DFT results

formula	symmetry	system	theory	remark	result
two-layer SnSe2 slab with parallel orientation and AbC-AbC stacking order	-	stacking listed bottom to top, anions in uppercase	LDA	not checked against measurements	calculated energy gap 0.52 eV
Pt2CuAl	P4/mmm, no. 123	structure optimized with r2SCAN	r2SCAN	-	ρ₀λ product along a (constant mean free path approximation) 23.9 ×10⁻¹⁶ Ω m²; (ρ₀λ)_c, constant mean free path 15.3 ×10⁻¹⁶ Ω m²; ρ×λ figure of merit (constant mean free path, from the isotropic average of the conductivity tensor) 20.1 ×10⁻¹⁶ Ω m²
am-InGaZnO4	-	Ga atom (neighbours O at 1.82, 1.84, 1.86 and 1.87 Å; nearest metal Zn at 2.98 Å; 1.94 Å from the defect) at an O vacancy (charge +2; the missing O was bonded to 1 In and 2 Ga; nearest metals Ga at 1.9 Å, Ga at 2.2 Å, In at 2.3 Å, Zn at 2.8 Å and Zn at 2.9 Å)	HSE06 on r2SCAN geometries	such values missed their lab check; a learned potential made the glass; the sign means little, as η is near 1	C_Q (e²qQ/h) of ⁷¹Ga 10.8 MHz; quadrupolar asymmetry parameter ηQ 0.95
gaseous In(OSiH3)	-	name: (siloxo)indium	ωB97M-V//ωB97X-D3(BJ)	not checked against measurements	first vertical ionization energy 9.82 eV; IP_ad 9.32 eV; electron affinity at the fixed neutral geometry 0.20 eV; adiabatic EA 0.32 eV; vertical detachment energy (VDE) of the anion 0.46 eV
amorphous In-Ga-Zn-O (In:Ga:Zn = 1:3:2)	-	O atom (bonded to 1 In, 1 Ga and 1 Zn; 3.45 Å from the defect) at interstitial H (charge -1; as H on metal; nearest metals Ga at 1.5 Å, Zn at 2.5 Å, In at 2.5 Å, Ga at 3.0 Å and Zn at 3.4 Å)	r2SCAN	such values missed their lab check; a learned potential made the glass; usually not the lowest form at this charge	electric quadrupole coupling constant C_Q of the O-17 nucleus 5.69 MHz; quadrupolar asymmetry parameter ηQ 0.18
TiN(111), with a full layer of O in the places of the next N, and H on one O in three	-	reaction O-H* + SiMe3(NMe2) → O-SiMe3* + HNMe2 (first ligand exchange), 0.93 nm² simulation cell	r2SCAN+rVV10	the saddle covers only a later part of the step	QTAIM (Bader) charge of the reacting H atom at the transition state 0.45 e; QTAIM (Bader) charge of the reacting Si atom at the transition state 2.96 e; QTAIM (Bader) charge of the reacting N atom at the transition state -1.22 e
a single F adatom on bare θ-TaN(0001), ending in Ta	-	-	r2SCAN+rVV10	not checked against measurements; the program warned about an electronic state; the slab's magnetism may be an artefact	energy change on adsorbing an isolated atom on the surface (negative if bound) -6.107 eV
gas-phase reaction TaI4 → TaI3 + I	-	-	a collision-limit estimate on ωB97M(2)//PBE0-D3(BJ) with Lindemann falloff	not checked against measurements	log10 of an upper bound on the rate constant in s⁻¹ at 300 °C, in 100 Pa of N2 -11.8
the (21-32) twin boundary in hcp Ru	-	-	r2SCAN	-	distance from the centre of the largest interstitial void to the nearest atomic nucleus 2.03 Å
the gas-phase dissociative ionization e⁻ + SnF2Cl2 → SnF2Cl⁺ + Cl + 2 e⁻	-	-	PBE0-D3(BJ)//ωB97X-D3(BJ)	not checked against measurements	0 K thermochemical limit for the reaction 13.05 eV
substitutional Bi on the W site in freestanding 2H-WSe2 monolayer	-	-	r2SCAN+rVV10	a lower bound, as the guest's own compounds aren't counted; not checked against measurements	ΔHf(q = 0), W-rich, Bi referenced to its elemental solid 5.01 eV; ΔHf(q = 0), Se-rich, Bi referenced to its elemental solid 3.38 eV
gas-phase reaction La(dmap)3 → La(dmap)2 + dmap	-	dmap: 1-dimethylamino-2-propoxo	a collision-limit estimate on PBE0-D3(BJ)	not checked against measurements; the functionals disagree widely	upper limit of log10 k∞ (k∞ in s⁻¹) at 200 °C -33.0; upper limit of log10 k∞ (k∞ in s⁻¹) at 300 °C -23.6; upper limit of log10 k∞ (k∞ in s⁻¹) at 400 °C -16.9
ZrAl	Cmcm, no. 63	vacant Zr site (Va_Zr)	r2SCAN + dilute-defect thermodynamics	not checked against measurements	effective energy of formation of the defect at low temperature, stoichiometric crystal 3.07 eV
amorphous HfO2 surface at a coverage of 6.7 OH per nm²	-	N atom (bonded to 2 H and N, and to Hf of the surface) of intact adsorbed N2H4, adsorbate coverage of 0.84 per nm²	PBEsol ΔSCF on r2SCAN+rVV10 geometries	its lab check passed, but had no case like this; one small patch, and a learned potential made the glass	N 1s core-electron binding energy (CEBE) from the adsorbate-free substrate's vacuum level on a scale anchored to one measured line 405.87 eV
gaseous IrO	-	name: iridium monoxide	r2SCAN-D4//ωB97X-D3(BJ)	not checked against measurements; a ground state's spin is unsure	first vertical ionization energy 9.15 eV; IP_ad 9.14 eV
[Zn(C2H2O2S)(H2O)4]⁰(aq)	-	octahedral, singlet, ligand bound by 1 carboxyl O and 1 thiol S; ligand, in any protonation state: thioglycolate	B3LYP-D4/C-PCM with 12 explicit outer waters	-	mean coordination bond length ⟨Zn–O(carboxyl)⟩ 2.105 Å; mean bond length from Zn to the ligand's thiol S 2.409 Å; mean Zn–O(water) bond distance 2.193 Å; number of solute–H···OH₂ hydrogen bonds to the outer waters 8; H-bond count with outer waters (solute as acceptor) 7
[Zn(NH3)3(H2O)3]²⁺ = [Zn(NH3)3(OH)]⁺ + 2 H2O + H⁺ (aqueous)	-	-	LC-ωPBE-D3(BJ)/SMD//B3LYP-D4 with no outer waters and a literature proton hydration energy	the same calculation in ωB97M-V/SMD missed its lab check; the method's mean absolute error on like measurements is 4.1 log units	acid ionization constant (pK_a) at 25 °C 4.3
zinc-blende indium phosphide	-	vacancy on the In sublattice, defects of charge -3 at 1×10²⁰ cm⁻³, 300 K, single-mode relaxation time approximation, no scattering by free electrons or holes	r2SCAN + T-matrix and Boltzmann transport	this method missed its lab check on dopants that give free carriers; the defect's scattering is probably a little low; the change in the bonds probably reaches beyond the atoms calculated; a lower structure may have been missed; this charge state may not be the stable one	phonon frequency at 50% thermal conductivity accumulation 0.76 THz; MFP at the 50% point of the phonon thermal conductivity accumulation function 660 nm
Zr5Sn3P	P6_3/mcm, no. 193	structure optimized with r2SCAN	PBEsol	-	G/A (ballistic) across (0001) 0.377 ×10¹⁵ S/m²; G/A (ballistic) across (10-10) 0.237 ×10¹⁵ S/m²; G/A (ballistic) across (11-20) 0.241 ×10¹⁵ S/m²; G/A (ballistic) across (10-11) 0.342 ×10¹⁵ S/m²
aqueous acidic Si–N hydrolysis in a silicon nitride cluster model (ring Si(NH2)2NH(SiH2NH), site Si(NH2)2-NH, acid H3O⁺)	-	associative pathway, 3 additional explicit waters, etchant concentration 1 mol/L	r2SCAN-D4/SMD//B3LYP-D4	this method missed its lab check	ΔG for forming the fourth intermediate, an adduct, from the isolated reactants at 25 °C -103.1 kJ/mol; free energy of TS5 (Si-N bond breaking) at 25 °C with respect to the separated reactants -98.9 kJ/mol; free energy of the product complex with respect to the isolated reactants at 25 °C -174.3 kJ/mol
F-43m SiGe containing 7.3×10²⁰ cm⁻³ of C_Ge defects (3.12% of Ge sites)	-	ordered alloy phase, periodic dopants in the neutral charge state, undoped r2SCAN lattice vectors, spin-orbit effects omitted	TASK on r2SCAN geometries	not checked against measurements	ratio of doped to pristine conduction band velocity where EF would lie with one electron per dopant, corrected for the array's zone folding 0.94; Bloch character of the unfolded conduction band at the filling level for one electron per dopant atom 76 %; C-derived fraction of the conduction band (CB) at the nominal Fermi level for one electron per impurity 2.6 %; percentage contribution of the replaced atom to the undoped conduction band, at the level it would fill to if each dopant gave one electron 1.6 %
clean W(110)	-	C atom (in C5H16NSi2; bonded to 3 H and Si; one of 5 alike) of reacted SiMe3(NHSiMe3) (split into C5H16NSi2 (on W) and CH3 (on W)), adsorbate coverage of 0.88 per nm²	RPBE ΔSCF on r2SCAN+rVV10 geometries	its lab check passed, but had no case like this; other products may be lower	C 1s BE (vs. EF, one-point calibration to experiment) 283.91 eV
Cl interstitial in amorphous Ga2O3	-	site where it relaxes to chloride at q = -1, with Cl–Ga bonds of 2.30 and 2.56 Å, Fermi level at the CBM, referenced to ½Cl2	r2SCAN	a learned potential made the glass; not checked against measurements; one site in one model	E^f (q = -1) -0.87 eV
tungsten disilicide	I4/mmm, no. 139	unsupported (001) film with a thickness of 1.17 nm, made, 9 atomic planes, Si termination top and bottom, bulk-truncated d12(Si–W) = 1.29 Å, 300 K, I ∥ [110]	r2SCAN	not checked against measurements	G_ball/W (ΔEF = -0.2 eV) 6.75 G₀/nm; G_ball/W (ΔEF = -0.1 eV) 5.25 G₀/nm; G_ball/W (ΔEF = +0.1 eV) 5.41 G₀/nm; G_ball/W (ΔEF = +0.2 eV) 6.98 G₀/nm